DFT results

- AlN in the flat-layer P6_3/mmc-type hexagonal structure (planarity imposed), 16.7% of cation sites occupied by La, clamped to the wurtzite phase's (0001) plane at +3% biaxial strain, one quasi-random Al40La8N48 cell: PBEsol (remark: the same calculation in HSE06 missed its lab check) calculated electronic band gap (counting any defect levels) 2.02 eV
- aqueous half-reaction [SnF2(OH)4]²⁻ + 2 H⁺ + 2 e⁻ ⇌ [SnF2(OH)2]²⁻ + 2 H2O: ωB97M-V/C-PCM//B3LYP-D4 with no outer waters (remark: the same calculation in ωB97M-V/SMD missed its lab check) standard reduction potential vs. SHE -0.08 V
- otherwise H-terminated Si(001)-(2×1), reaction BH2* + H* → BH* + H2(g) (elimination from an adsorbed fragment; the group's H leaves with the other site's H) at neighbouring atoms of two dimers in one row (Ge-BH2 and Ge-H), 2.36 nm² cell: RPBE//r2SCAN+rVV10 (remark: not checked against measurements; a lower path may exist; other bonds change too; the path's product lies well above the lowest; the surface rearranged as it relaxed) barrier for the back reaction of the adsorbed products 0.94 eV
- C54 titanium disilicide (space group Fddd, No. 70), H in an interstitial position (H_i), in the lowest form on its migration path: RPBE (remark: a rival form or path lies close; not checked against measurements) minimum principal component of the elastic dipole tensor (positive = expansive) 1.1 eV, intermediate principal elastic dipole component (sign convention: positive = expansive) 2.0 eV, largest principal value of the elastic dipole tensor (positive for lattice expansion) 2.8 eV
- B-tantalum pentoxide (space group C2/c, No. 15), K in an interstitial position (K_i): r2SCAN (remark: a lower state may be missing) unpaired-spin count for q = +1 0.0, unpaired-spin count for q = 0 1, μ_K in the PAW sphere at defect charge state q = 0 0.01 μB
- clean Ru(0001), reaction SiMe2(tBu)(NMe2) → SiMe2(tBu)* + NMe2* (SiMe2(tBu)(NMe2) = (tert-butyl)(dimethylamino)dimethylsilane), 1.01 nm² cell: optB88-vdW//r2SCAN+rVV10 (remark: r2SCAN+rVV10 missed its lab check on barriers; a lower path may exist; crowded by its periodic images) ΔE‡ (from the adsorbed state) 1.34 eV, TS energy relative to separated reactants 0.30 eV
- Al2O3(0001) (α phase, clean surface), ordered monolayer of the thiol C2H6S (R-SH → RS* + H*, R = ethyl, H* on a surface anion), 3.41 molecules per nm², 2 per cell: rev-vdW-DF2 (remark: not checked against measurements) reaction energy per molecule relative to the uncoated surface and gas-phase molecules (negative = favorable) -1.56 eV, reaction energy per unit area relative to the uncoated surface and gas-phase molecules (negative = favorable) -5.3 eV/nm²
- amorphous InGaZnO4 generated with a cooling rate of 270 K/ps, O atom (bonded to 1 In, 1 Ga and 1 Zn; 3.67 Å from the defect) at an O vacancy holding one H (charge +1; as H on metal; the missing O was bonded to 2 In and 2 Zn; nearest metals In at 1.9 Å, In at 2.4 Å, Zn at 2.8 Å, Zn at 2.8 Å and Zn at 3.0 Å): LAK on r2SCAN geometries (remark: such values missed their lab check; a learned potential made the glass) ¹⁷O quadrupolar coupling constant C_Q 4.60 MHz